DFT results

HfTiNbCu (space group #99)
functional: DFT (PBEsol)
remark: without LO-TO splitting
highest phonon wavenumber at q = 0 (without LO–TO splitting): 245 1/cm